DFT results

formula, space group, case, functional, remark, defect formation enthalpy ΔH_f [eV]
Cd3ZnS2Se2, P1, "neutral Cd vacancy (next to 2 S and 2 Se), 32-atom cell, from the pure elements", PBE+D3(BJ), doubtful: it includes the strain energy of another functional's geometry, 3.68
beta-Si3N4, P63/m, "neutral N vacancy (site 2 of 2), 28-atom cell, N-rich", LDA, doubtful: it includes the strain energy of another functional's geometry, 6.34
trigonal GeSi5C6, P3m1, "neutral copper in an interstitial position (Cu(i)), 48-atom supercell, elemental reference states", PBE, doubtful, 5.75
orthorhombic magnesium gallium aluminum oxide MgGaAlO4, Imma, "neutral gallium vacancy (V(Ga)), 28-atom supercell, elemental reference states", r2SCAN, doubtful: it includes the strain energy of another functional's geometry, 9.58
hexagonal zirconium aluminum nitride Zr2AlN, P6_3/mmc, "neutral hydrogen in an interstitial position (H(i)), 32-atom supercell, elemental reference states", PBE, -, -0.11
zeta-Nb4C3, -, "neutral carbon vacancy (V(C)) (site 2 of 2), in the niobium-rich limit, using a cell of 28 atoms", PBEsol, -, -0.38
cubic Li-Mg-Pb compound Li2MgPb, Fm-3m, "neutral lithium vacancy (V(Li)), 32-atom supercell, elemental reference states", MACE-MPA-0 (machine-learned potential), -, 0.71
orthorhombic nickel cobalt silicide NiCo3Si8, Cmmm, "neutral silicon self-interstitial (Si(i)), 24-atom supercell, elemental reference states", MACE-MPA-0 (machine-learned potential), -, 3.22
InGaAlAs3, Imm2, "neutral As vacancy (next to 2 Al and 2 In), 30-atom cell, from the pure elements", SevenNet-0 (machine-learned potential), -, 2.24
monoclinic BiVP2Br2, Pm, "neutral bromine vacancy (Vac(Br)) (2-fold site), 24-atom supercell, elemental reference states", r2SCAN, doubtful: it includes the strain energy of another functional's geometry, 1.20
HfZrN2, R-3m, "neutral C interstitial, 28-atom cell, from the pure elements", PET-OMAD-S (machine-learned potential), -, 4.43
InAl3O6, R3, "neutral O vacancy (4-fold site), 40-atom cell, from the pure elements", RPBE+D3, doubtful: it includes the strain energy of another functional's geometry, 4.47
monoclinic ordered Mg0.2Zn0.8Te, Cm, "neutral zinc vacancy (V(Zn)) (site 1 of 4), 30-atom supercell, elemental reference states", PBE+D3, doubtful: it includes the strain energy of another functional's geometry, 1.90
orthorhombic ordered W0.5Mo0.5Ru3, Amm2, "neutral antisite ruthenium on the tungsten sublattice (Ru(W)), -4.5% biaxial (11-20) strain, 32-atom supercell, elemental reference states", PET-MAD-S 1.6 (machine-learned potential), -, 0.40
orthorhombic ordered AlP0.25As0.5Sb0.25, Pmm2, "neutral antimony vacancy (V(Sb)), 32-atom supercell, elemental reference states", PBEsol, -, 2.80
orthorhombic ordered Hf0.25Ti0.75O2, Immm, "neutral titanium vacancy (V(Ti)) (site 2 of 2), 36-atom supercell, elemental reference states", PBE, "doubtful: the cell, or its vacuum, may be too small for this result", 14.52
cubic Co (cobalt), Fm-3m, "neutral carbon in an interstitial position (C(i)), 27-atom supercell, elemental reference states", r2SCAN, -, 1.66
rhombohedral K4ZnPAs, R3m, "neutral antisite phosphorus on the arsenic sublattice (P(As)), 28-atom supercell, elemental reference states", PBEsol, -, 0.15
chalcopyrite lithium indium telluride, I-42d, "neutral indium vacancy (V(In)), 32-atom supercell, elemental reference states", AM05, doubtful: it includes the strain energy of another functional's geometry, 2.62
cubic Y-Sc-Fe compound YScFe4, F-43m, "neutral yttrium vacancy (V(Y)), 24-atom supercell, elemental reference states", LDA, doubtful: it includes the strain energy of another functional's geometry, 3.68
CoNiSi4, P4/mmm, "neutral Ni vacancy, 24-atom cell, from the pure elements", optB86b-vdW, doubtful: it includes the strain energy of another functional's geometry, 2.40
monoclinic ordered WS0.25Se1.75, Pm, "neutral selenium vacancy (V(Se)) (site 3 of 7), 24-atom supercell, elemental reference states", rev-vdW-DF2, doubtful: it includes the strain energy of another functional's geometry, 2.96
zinc-blende GaP, F-43m, "neutral Ga vacancy, 32-atom cell, Ga-rich", r2SCAN+D3(BJ), doubtful: it includes the strain energy of another functional's geometry, 4.84
cubic Na3SbO3, I-43m, "neutral oxygen vacancy (V(O)), 28-atom supercell, elemental reference states", MACE-MPA-0 (machine-learned potential), -, 4.27
rock-salt lead selenide, -, "neutral selenium vacancy (V(Se)), in the selenium-rich limit, using a cell of 32 atoms", SevenNet-l3i5 (machine-learned potential), -, 1.96
monoclinic GaAl2BAs4, Pm, "neutral gallium vacancy (V(Ga)), 32-atom supercell, elemental reference states", r2SCAN, -, 3.35
tsumoite (bismuth monotelluride), -, "neutral bismuth vacancy (V(Bi)) (site 1 of 3), in the bismuth-rich limit, using a cell of 36 atoms", LDA, doubtful: it includes the strain energy of another functional's geometry, 1.96
tetragonal tungsten disilicide, -, "neutral tungsten vacancy (V(W)), W-rich chemical potentials, 27 atoms per supercell, biaxial ε_∥ = -0.5% in (001)", PET-MAD-S 1.6 (machine-learned potential), -, 3.60
orthorhombic Cu-Au-Sn compound Cu5AuSn2, Amm2, "neutral gold vacancy (V(Au)), 32-atom supercell, elemental reference states", r2SCAN, -, 0.38
tetragonal Ru-Ni-Al compound RuNiAl2, P4/mmm, "neutral nickel vacancy (V(Ni)), -3% biaxial (001) strain, 32-atom supercell, elemental reference states", SevenNet-0 (machine-learned potential), -, 1.19
orthorhombic magnesium scandium boride MgScB4, Pmmm, "neutral boron vacancy (V(B)) (site 1 of 2), 24-atom supercell, elemental reference states", PBEsol, -, 3.31
Sb2SeTe2, -, "neutral antisite tellurium on the selenium sublattice (Te(Se)) in a sheet, 35-atom supercell, elemental reference states", WC, doubtful: it includes the strain energy of another functional's geometry, 0.26